Calculated properties

Ag2HgGeS3Te (space group Cm), +3% biaxial strain in the (001) plane | optPBE-vdW | energy relative to the unstrained structure: 4.746 meV per atom | mean in-plane stress σ∥ (positive = tensile): 0.965 GPa
LiSb₃O₄Cl₂ (space group Amm2), +3% biaxial strain in the (100) plane, other dimensions held | vdW-DF3-opt2 | energy relative to the unstrained structure: 11.64 meV per atom | mean in-plane stress σ∥ (positive = tensile): 3.584 GPa
Pb₃SnO₆ (lead tin oxide) (space group R3̄), +2% uniaxial strain along [11-20] | r2SCAN+rVV10 | energy relative to the unstrained structure: 2.393 meV per atom | longitudinal stress in uniaxial tension (+) or compression (−): 2.772 GPa
HgZn₄S₅ (mercury zinc sulfide) (space group I4̄), -0.8% biaxial strain in the (001) plane | Stillinger-Weber (force field) | energy relative to the unstrained structure: 0.769 meV per atom | mean in-plane stress σ∥ (positive = tensile): -0.753 GPa
KAsF6 (space group R-3), +3% uniaxial strain along [0001], other dimensions held | PBEsol | energy relative to the unstrained structure: 1.144 meV per atom | longitudinal stress in uniaxial tension (+) or compression (−): 0.764 GPa
In5PAs4 (space group I-4m2), -1.2% biaxial strain in the (001) plane | PBEsol | energy relative to the unstrained structure: 1.921 meV per atom | mean in-plane stress σ∥ (positive = tensile): -0.947 GPa
La2Zn2PSbO2 (space group P4mm), +1.5% uniaxial strain along [100] | r2SCAN+SOC | energy relative to the unstrained structure: 1.924 meV per atom | longitudinal stress in uniaxial tension (+) or compression (−): 2.060 GPa
MgHgSn₂P₄ (magnesium mercury tin phosphide) (space group I4̄), +0.8% uniaxial strain along [001] | r2SCAN | energy relative to the unstrained structure: 0.264 meV per atom | longitudinal stress in uniaxial tension (+) or compression (−): 0.423 GPa
Al₂BP₂As (space group I4̄m2), -2.4% biaxial strain in the (001) plane | PET-OMat-S (machine-learned potential) | energy relative to the unstrained structure: 10.62 meV per atom | mean in-plane stress σ∥ (positive = tensile): -3.990 GPa
Hg4SSeTe2 (space group I-42m), +2.4% uniaxial strain along [110], other dimensions held | optB88-vdW | energy relative to the unstrained structure: 3.870 meV per atom | longitudinal stress in uniaxial tension (+) or compression (−): 1.593 GPa
BeMgZn2S4 (space group P-42m), -1% biaxial strain in the (100) plane | MS1 | energy relative to the unstrained structure: 1.446 meV per atom | mean in-plane stress σ∥ (positive = tensile): -1.108 GPa
Fr₂NbOF₅ (space group I4mm), -1.5% uniaxial strain along [100] | r2SCAN+rVV10 | energy relative to the unstrained structure: 0.232 meV per atom | longitudinal stress in uniaxial tension (+) or compression (−): -0.252 GPa
tetragonal strontium molybdate, +4.5% biaxial strain in the (100) plane, other dimensions held | r2SCAN | energy relative to the unstrained structure: 26.42 meV per atom | mean in-plane stress σ∥ (positive = tensile): 5.742 GPa
ZrTiPt₂Si₂ (zirconium titanium platinum silicide) (space group P4̄m2), -4.5% biaxial strain in the (001) plane, other dimensions held | r2SCAN | energy relative to the unstrained structure: 97.93 meV per atom | mean in-plane stress σ∥ (positive = tensile): -21.39 GPa
SnSi₆C (space group Pm), -1.5% biaxial strain in the (100) plane | HISS | energy relative to the unstrained structure: 5.682 meV per atom | mean in-plane stress σ∥ (positive = tensile): -3.732 GPa
SnGeSi (space group C2/m), -2.4% biaxial strain in the (100) plane | PET-OMAD-S (machine-learned potential) | energy relative to the unstrained structure: 10.45 meV per atom | mean in-plane stress σ∥ (positive = tensile): -2.741 GPa